First-principles data

With DFT (LDA), we obtain for tetragonal Fe5SiAs [P4/mmm, #123] (-3% biaxial (001) strain at constant perpendicular cell length) a density of states within about 0.2 eV of the Fermi level of 1.434 states/eV per atom, a spin polarisation near the Fermi level of -31.59 % and a largest spin moment on one atom of 1.724 μB.